Simulation summary

According to HSE06 on r2SCAN geometries, an In atom (neighbours O at 2.09, 2.13, 2.17, 2.17 and 2.22 Å; nearest metal In at 3.23 Å; 2.77 Å from the defect) at an O vacancy (charge +2; the missing O was bonded to 3 In; nearest metals In at 2.3 Å, In at 2.4 Å, In at 2.5 Å, In at 2.8 Å and Ga at 3.7 Å) in amorphous InGaO_x (In/Ga = 3/1) (remark: such values missed their lab check, which had only other elements; a learned potential made the glass) has a ¹¹⁵In nuclear quadrupole coupling constant (C_Q) of 264 MHz and an EFG asymmetry parameter η of 0.84.

According to HSE06 on r2SCAN geometries, an In atom (bonded to 5 O; to 6 O without the defect; 2.59 Å from the defect) at interstitial H (charge +1; as a hydroxyl; nearest metals Ga at 2.4 Å, Zn at 2.6 Å, In at 2.6 Å, Ga at 3.1 Å and Ga at 3.5 Å) in non-crystalline In–Ga–Zn oxide with [In]:[Ga]:[Zn] = 1:1:4 (remark: such values missed their lab check, which had only other elements; a learned potential made the glass) has a ¹¹⁵In nuclear quadrupole coupling constant (C_Q) of -249 MHz.

According to HSE06 on r2SCAN geometries, an In atom (neighbours O at 2.08, 2.13, 2.27, 2.29 and 2.32 Å; H at 1.95 Å; nearest metal Zn at 3.18 Å; 1.95 Å from the defect) at an O vacancy holding one H (charge +1; as H on metal; the missing O was bonded to 4 In; nearest metals In at 2.1 Å, In at 2.3 Å, In at 2.3 Å, In at 2.5 Å and Ga at 3.5 Å) in non-crystalline In–Ga–Zn oxide with [In]:[Ga]:[Zn] = 3:1:2 (remark: such values missed their lab check, which had only other elements; a learned potential made the glass) has a ¹¹⁵In nuclear quadrupole coupling constant (C_Q) of 267 MHz and an EFG asymmetry parameter η of 0.69.

At the LAK on r2SCAN geometries level, an In atom (bonded to 6 O; 3.88 Å from the defect) at an O vacancy holding two H (charge +2; as one H on metal and a hydroxyl; the missing O was bonded to 2 In and 1 Zn; nearest metals In at 2.1 Å, Zn at 2.1 Å, In at 2.2 Å, Ga at 2.9 Å and Zn at 3.4 Å) in amorphous InGaZnO4 cooled from the melt at 3 K/ps (remark: such values missed their lab check, which had only other elements; a learned potential made the glass) shows a ¹¹⁵In nuclear quadrupole coupling constant (C_Q) of 204 MHz.

According to LAK on r2SCAN geometries, an In atom (bonded to 5 O; 3.21 Å from the defect) at interstitial H (charge -1; as a hydroxyl; nearest metals Zn at 2.5 Å, Zn at 2.5 Å, Zn at 2.6 Å, In at 2.7 Å and In at 2.7 Å) in non-crystalline In–Ga–Zn oxide with [In]:[Ga]:[Zn] = 2:1:3 (remark: such values missed their lab check, which had only other elements; a learned potential made the glass; metals trap two of the electrons, and in HSE06 such forms are almost never as stable as charge +1; includes a lasting rearrangement of the glass) has a ¹¹⁵In nuclear quadrupole coupling constant (C_Q) of 280 MHz.

At the DFT (r2SCAN) level, an In atom (with a share of the trapped electrons; neighbours O at 2.11, 2.18, 2.21 and 2.28 Å; nearest metal In at 3.02 Å; 1.96 Å from the defect) at an O vacancy (charge 0; the missing O was bonded to 3 In and 1 Zn; nearest metals In at 2.0 Å, In at 2.0 Å, In at 2.7 Å, Zn at 2.7 Å and Zn at 2.9 Å) in amorphous InZnO_x (In/Zn = 1/3) (remark: such values missed their lab check, which had only other elements; a learned potential made the glass; it may ionize in a larger cell) shows a ¹¹⁵In nuclear quadrupole coupling constant (C_Q) of 216 MHz and an EFG asymmetry parameter η of 0.42.

According to HSE06 on r2SCAN geometries, an In atom (bonded to 6 O; 3.43 Å from the defect) at interstitial H (charge -1; as H on metal; nearest metals In at 2.0 Å, In at 2.0 Å, In at 2.6 Å, In at 2.8 Å and In at 3.4 Å) in amorphous-phase In2O3 (remark: such values missed their lab check, which had only other elements; a learned potential made the glass; usually not the lowest form at this charge) has a ¹¹⁵In nuclear quadrupole coupling constant (C_Q) of -204 MHz.

According to LAK on r2SCAN geometries, an In atom (bonded to 5 O at 2.13 to 2.20 Å) in amorphous InZnO_x (In/Zn = 2/1) (sample 1, generated by quenching, no defect introduced) (remark: such values missed their lab check, which had only other elements; a learned potential made the glass) has a ¹¹⁵In nuclear quadrupole coupling constant (C_Q) of 258 MHz.

At the HSE06 on r2SCAN geometries level, an In atom (bonded to 5 O at 2.09 to 2.30 Å) in non-crystalline In–Ga–Zn oxide with [In]:[Ga]:[Zn] = 10:1:1 (sample 3, generated by quenching, no defect introduced) (remark: such values missed their lab check, which had only other elements; a learned potential made the glass; the sign means little, as η is near 1) shows a ¹¹⁵In nuclear quadrupole coupling constant (C_Q) of -178 MHz.

According to DFT (r2SCAN), an In atom (with a share of the trapped electrons; neighbours O at 2.08, 2.10 and 2.15 Å; nearest metal In at 2.86 Å; 1.48 Å from the defect) at an O vacancy (charge 0; the missing O was bonded to 3 In; nearest metals In at 1.5 Å, In at 1.9 Å, In at 2.9 Å, In at 3.5 Å and In at 3.7 Å) in non-crystalline In–Ga–Zn oxide with [In]:[Ga]:[Zn] = 4:1:1 (remark: such values missed their lab check, which had only other elements; a learned potential made the glass; the structure isn't a minimum in HSE06) has a ¹¹⁵In nuclear quadrupole coupling constant (C_Q) of 155 MHz and an EFG asymmetry parameter η of 0.28.

According to LAK on r2SCAN geometries, an In atom (bonded to 5 O; 3.90 Å from the defect) at interstitial H (charge +1; as a hydroxyl; nearest metals Zn at 2.5 Å, Zn at 2.6 Å, In at 2.7 Å, In at 2.8 Å and Ga at 2.9 Å) in non-crystalline In–Ga–Zn oxide with [In]:[Ga]:[Zn] = 1:1:2 (remark: such values missed their lab check, which had only other elements; a learned potential made the glass; includes a lasting rearrangement of the glass) has a ¹¹⁵In nuclear quadrupole coupling constant (C_Q) of 241 MHz.

According to LAK on r2SCAN geometries, an In atom (bonded to 5 O; 2.66 Å from the defect) at interstitial H (charge -1; as a hydroxyl; nearest metals Zn at 2.5 Å, In at 2.7 Å, In at 2.8 Å, Ga at 2.9 Å and Zn at 2.9 Å) in amorphous In-Ga-Zn oxide (In:Ga:Zn = 2:2:1) (remark: such values missed their lab check, which had only other elements; a learned potential made the glass; it may ionize in a larger cell; metals trap two of the electrons, and in HSE06 such forms are almost never as stable as charge +1; includes a lasting rearrangement of the glass) has a ¹¹⁵In nuclear quadrupole coupling constant (C_Q) of -159 MHz.

At the HSE06 on r2SCAN geometries level, an In atom (bonded to 5 O; 3.39 Å from the defect) at an O vacancy (charge +2; the missing O was bonded to 2 In, 1 Ga and 1 Zn; nearest metals Ga at 2.1 Å, Zn at 2.4 Å, In at 2.4 Å, In at 2.6 Å and Ga at 3.2 Å) in non-crystalline In–Ga–Zn oxide with [In]:[Ga]:[Zn] = 2:1:2 (remark: such values missed their lab check, which had only other elements; a learned potential made the glass) shows a ¹¹⁵In nuclear quadrupole coupling constant (C_Q) of 178 MHz.

According to DFT (r2SCAN), an In atom (bonded to 4 O and 1 H; to 5 O without the defect; 2.06 Å from the defect) at an O vacancy holding one H (charge -1; as H on metal; the missing O was bonded to 2 In and 2 Zn; nearest metals Zn at 1.8 Å, Zn at 1.9 Å, In at 2.1 Å, In at 2.5 Å and Zn at 3.6 Å) in non-crystalline In–Ga–Zn oxide with [In]:[Ga]:[Zn] = 4:2:3 (remark: such values missed their lab check, which had only other elements; a learned potential made the glass; it may ionize in a larger cell; metals trap two of the electrons, and in HSE06 such forms are almost never as stable as charge +1; the sign means little, as η is near 1) has a ¹¹⁵In nuclear quadrupole coupling constant (C_Q) of 364 MHz and an EFG asymmetry parameter η of 0.96.

According to LAK on r2SCAN geometries, an In atom (with a share of the trapped electrons; neighbours O at 2.14, 2.19, 2.22, 2.29 and 2.53 Å; nearest metal Zn at 2.85 Å; 1.84 Å from the defect) at an O vacancy (charge 0; the missing O was bonded to 3 In and 1 Zn; nearest metals In at 1.8 Å, In at 2.0 Å, Zn at 2.1 Å, In at 2.6 Å and Ga at 3.3 Å) in non-crystalline In–Ga–Zn oxide with [In]:[Ga]:[Zn] = 2:1:1 (remark: such values missed their lab check, which had only other elements; a learned potential made the glass) has a ¹¹⁵In nuclear quadrupole coupling constant (C_Q) of -169 MHz and an EFG asymmetry parameter η of 0.42.

At the HSE06 on r2SCAN geometries level, an In atom (with a share of the trapped electrons; neighbours O at 2.15, 2.19, 2.30 and 2.46 Å; nearest metal Zn at 2.64 Å; 4.89 Å from the defect) at interstitial H (charge -1; as a hydroxyl; nearest metals Zn at 2.1 Å, In at 2.4 Å, Zn at 2.5 Å, Zn at 2.6 Å and Zn at 2.9 Å) in non-crystalline In–Ga–Zn oxide with [In]:[Ga]:[Zn] = 5:1:6 (remark: such values missed their lab check, which had only other elements; a learned potential made the glass; the structure isn't a minimum in HSE06; it may ionize in a larger cell; metals trap two of the electrons, and in HSE06 such forms are almost never as stable as charge +1; includes a lasting rearrangement of the glass) shows a ¹¹⁵In nuclear quadrupole coupling constant (C_Q) of -308 MHz and an EFG asymmetry parameter η of 0.28.

At the DFT (r2SCAN) level, an In atom (bonded to 5 O; 2.90 Å from the defect) at an O vacancy holding one H (charge -1; as H on metal; the missing O was bonded to 1 In and 2 Ga; nearest metals Ga at 1.9 Å, In at 2.5 Å, Ga at 2.7 Å, In at 3.0 Å and In at 3.6 Å) in non-crystalline In–Ga–Zn oxide with [In]:[Ga]:[Zn] = 1:2:1 (remark: such values missed their lab check, which had only other elements; a learned potential made the glass; metals trap two of the electrons, and in HSE06 such forms are almost never as stable as charge +1; includes a lasting rearrangement of the glass; the sign means little, as η is near 1) shows a ¹¹⁵In nuclear quadrupole coupling constant (C_Q) of -150 MHz and an EFG asymmetry parameter η of 0.94.

According to HSE06 on r2SCAN geometries, an In atom (bonded to 5 O at 2.10 to 2.17 Å) in non-crystalline In–Ga–Zn oxide with [In]:[Ga]:[Zn] = 5:1:3 (sample 4, generated by quenching, no defect introduced) (remark: such values missed their lab check, which had only other elements; a learned potential made the glass) has a ¹¹⁵In nuclear quadrupole coupling constant (C_Q) of 243 MHz.

According to LAK on r2SCAN geometries, an In atom (bonded to 6 O at 2.16 to 2.31 Å) in amorphous InGaO_x (In/Ga = 2/1) (sample 1, generated by quenching, no defect introduced) (remark: such values missed their lab check, which had only other elements; a learned potential made the glass) has a ¹¹⁵In nuclear quadrupole coupling constant (C_Q) of -93 MHz.

At the LAK on r2SCAN geometries level, an In atom (bonded to 5 O; 3.86 Å from the defect) at an O vacancy (charge +2; the missing O was bonded to 2 In, 1 Ga and 1 Zn; nearest metals Ga at 1.7 Å, Zn at 2.1 Å, In at 2.4 Å, In at 2.5 Å and In at 3.5 Å) in non-crystalline In–Ga–Zn oxide with [In]:[Ga]:[Zn] = 2:3:1 (remark: such values missed their lab check, which had only other elements; a learned potential made the glass; includes a lasting rearrangement of the glass) shows a ¹¹⁵In nuclear quadrupole coupling constant (C_Q) of 315 MHz.

At the DFT (r2SCAN) level, an In atom (bonded to 5 O; 3.86 Å from the defect) at an O vacancy holding two H (charge +2; as one H on metal and a hydroxyl; the missing O was bonded to 3 In; nearest metals In at 1.8 Å, In at 2.5 Å, In at 2.7 Å, Zn at 3.3 Å and In at 3.5 Å) in non-crystalline In–Ga–Zn oxide with [In]:[Ga]:[Zn] = 3:1:1 (remark: such values missed their lab check, which had only other elements; a learned potential made the glass; the sign means little, as η is near 1) shows a ¹¹⁵In nuclear quadrupole coupling constant (C_Q) of 95 MHz and an EFG asymmetry parameter η of 0.91.

At the HSE06 on r2SCAN geometries level, an In atom (bonded to 4 O and 1 H; to 5 O without the defect; 1.76 Å from the defect) at an O vacancy holding one H (charge -1; as H on metal; the missing O was bonded to 2 In and 1 Ga; nearest metals Ga at 1.8 Å, In at 1.8 Å, In at 2.0 Å, Ga at 3.2 Å and Ga at 3.2 Å) in non-crystalline In–Ga–Zn oxide with [In]:[Ga]:[Zn] = 1:3:2 (remark: such values missed their lab check, which had only other elements; a learned potential made the glass; it may ionize in a larger cell; metals trap two of the electrons, and in HSE06 such forms are almost never as stable as charge +1) shows a ¹¹⁵In nuclear quadrupole coupling constant (C_Q) of 252 MHz.

According to DFT (r2SCAN), an In atom (bonded to 6 O; 3.43 Å from the defect) at an O vacancy (charge +2; the missing O was bonded to 3 In; nearest metals In at 1.9 Å, In at 2.1 Å, In at 2.6 Å, Zn at 2.9 Å and Zn at 3.3 Å) in amorphous InZnO_x (In/Zn = 1/1) (remark: such values missed their lab check, which had only other elements; a learned potential made the glass) has a ¹¹⁵In nuclear quadrupole coupling constant (C_Q) of 192 MHz and an EFG asymmetry parameter η of 0.34.

According to LAK on r2SCAN geometries, an In atom (bonded to 6 O; 2.16 Å from the defect) at an O vacancy holding one H (charge +1; as H on metal; the missing O was bonded to 4 In; nearest metals In at 2.2 Å, In at 2.3 Å, In at 2.5 Å, In at 2.7 Å and Zn at 2.9 Å) in amorphous InZnO_x (In/Zn = 5/1) (remark: such values missed their lab check, which had only other elements; a learned potential made the glass) has a ¹¹⁵In nuclear quadrupole coupling constant (C_Q) of -308 MHz.

According to LAK on r2SCAN geometries, an In atom (bonded to 6 O at 2.13 to 2.38 Å) in non-crystalline In–Ga–Zn oxide with [In]:[Ga]:[Zn] = 3:2:1 (sample 2, generated by quenching, no defect introduced) (remark: such values missed their lab check, which had only other elements; a learned potential made the glass) has a ¹¹⁵In nuclear quadrupole coupling constant (C_Q) of 157 MHz.